We ran r2SCAN+rVV10 on Tl2HgSn3Br8 (R3m) and found that its formation energy is -0.69 eV per atom.
We ran r2SCAN on monoclinic Ag5 Au6 (C2/m) and found that its formation energy is -0.01 eV per atom.